DFT results

| compound | space group | case | method | remark | result | experiment |
|---|---|---|---|---|---|---|
| (210) tetragonal Mo5Si3 surface | - | - | DFT (r2SCAN) | - | work function Φ 4.51 eV | - |
| CdP2 | I4_122, No. 98 | carriers: holes, per-atom: 0.1 | DFT (r2SCAN) | - | r2SCAN Tc for p-type doping of 0.1 holes per atom 5.6 K; superconducting critical temperature Tc at a hole doping of 0.1 per atom (anisotropic theory, r2SCAN) 6.3 K; r2SCAN λep at a hole doping of 0.1 h⁺/atom 0.75; Allen–Dynes log-average phonon frequency (0.1 holes/atom, r2SCAN) 13.4 meV | - |
| Hg3MoO4 | P2/c, No. 13 | - | r2SCAN+rVV10 | - | total (electronic + ionic) dielectric constant 18.6 | - |
| (001) LiAlSi5 surface | Cmc2_1, No. 36 | - | DFT (r2SCAN) | may be polar | surface energy per unit area 0.77 J m⁻² | - |
| CoHfTe | F-43m, No. 216 | - | DFT (r2SCAN) | - | magnetization M 0.00 μ_B/atom | - |
| YZrIn | P6_3/mmc, No. 194 | - | DFT (r2SCAN) | - | enthalpy of formation -0.34 eV per atom | - |
| TlPF6 | R-3, No. 148 | - | hybrid DFT (HSE06) | - | theoretical electronic band gap 7.30 eV | - |
| hawleyite (CdS) | - | - | r2SCAN+rVV10 | - | incompressibility 63 GPa | CdS (wurtzite, P63mc): bulk modulus = 62 GPa (298 K) |
| Tl2Cu2SiTe4 | Ibam, No. 72 | - | DFT (r2SCAN) | - | mean atomic volume 28.7 Å3/atom | - |
| SrCuO2 | Cmcm, No. 63 | - | r2SCANh | - | mean atomic volume 14.2 Å3/atom | - |
| YAg2Zn2V3O12 | I41/acd | temperature: 300 | Boltzmann equation in r2SCAN | - | r2SCAN direction-averaged lattice thermal conductivity κL at room temperature 1.42 W/(m·K); smallest principal value of the lattice thermal conductivity tensor at room temperature from the Boltzmann transport equation with r²SCAN 1.29 W/(m·K); ratio of κL in the most conductive direction to that in the least conductive at room temperature (Boltzmann transport, r²SCAN) 1.29; mean relative phonon linewidth at room temperature (r2SCAN) 5.0 %; fractional contribution of intermode tunnelling to κph at room temperature from the phonon Boltzmann equation in r2SCAN 53.24 % | - |
| HgZrHSCl | P3m1, No. 156 | - | r2SCAN+rVV10 | - | magnetization M 0.00 μ_B/atom | - |
| BaSrTe2 | R-3m, No. 166 | - | DFT (r2SCAN) | - | enthalpy of formation -2.07 eV per atom | - |
| TiVO3 | C2/m, No. 12 | - | r2SCAN+U | - | site magnetic moment (max.) 1.99 μ_B; μ0M 0.00 T; lowest energy among non-FM spin configurations, referenced to FM -58 meV per magnetic atom | - |
| CsYFe4As4 | P4/mmm | - | DFT (r2SCAN) | - | magnetization M 0.00 μ_B/atom | - |
| LiMg4Cu4Ge4 | Pmm2, No. 25 | - | r2SCAN+rVV10 | - | enthalpy of formation -0.18 eV per atom | - |
| (10-11) PdAg surface | P6_3/mmc, No. 194 | - | DFT (r2SCAN) | - | surface energy per unit area 1.32 J m⁻² | - |
| Pt2Ga2O7 | P2/m, No. 10 | - | DFT (r2SCAN) | - | incompressibility 197 GPa | - |
| (311) LaO surface | Fm-3m, No. 225 | - | DFT (PBEsol) | - | work function Φ 2.48 eV | - |
| Nb5TcNi2B6 | Cm | (201) surface, no spin | DFT (PBEsol) | - | surface energy per unit area 3.50 J m⁻² | - |
| Tb7P2S6 | Fm-3m, No. 225 | - | DFT (r2SCAN) | - | minimum plasma energy over polarizations 4.32 eV; middle principal plasma frequency normalised by the highest 1; integrated solar absorptance A_sol of an optically flat surface 55 %; visible light transmission (VLT) at 200 nm film thickness 24 %; plasmonic FOM (−Re ε/Im ε) at 555 nm 0.00; 555 nm reflectivity 10 % | - |
| Ba3Lu4O9 | R3, No. 146 | temperature: 300 | Boltzmann equation in PET-MAD, on a structure that the potential relaxed and DFT didn't | - | coherence (tunnelling) conductivity normalised to total κL at room temperature (BTE, MLIP force constants) 33.17 %; four-phonon scattering fraction for heat-carrying phonons at room temperature (BTE, MLIP) 9.0 %; phonon MFP at 50% of cumulative κL at room temperature from the Boltzmann transport equation with an MLIP 5.2 nm; κph(300 K) along a from Boltzmann transport with a machine-learned force field 1.41 W/(m·K); MLIP-based phonon thermal conductivity in the b direction at room temperature from Boltzmann transport theory 1.41 W/(m·K); c-axis κ_lat at room temperature from Boltzmann transport with a machine-learned force field 1.64 W/(m·K) | - |
| K2NiF4-type Sr2MnO4 | - | - | r2SCAN+U, with PBEsol+U's ε∞ | - | total (electronic + ionic) dielectric constant 23.0 | - |
| BiNbO4 | C2/c, No. 15 | gap: HSE06, wavelength: 450, thickness: 500 | DFT (r2SCAN) | - | theoretical Kane parameter Ep for the transition across the lowest direct bandgap 2.35 eV | - |